Computed values

crystal & symmetry & theory & result \\
\hline
YPt2GaGe & P4/nmm & r²SCAN & average Bader volume of Y 15.5 Å^3; average Bader volume of Pt 23.5 Å^3; average Bader volume of Ga 14.0 Å^3; average Bader volume of Ge 15.2 Å^3 \\
palladium(II) fluorosulfate & P$\bar{3}$, No. 147 & HSE06 & calculated minimum vertical gap between the valence and conduction bands 4.28 eV \\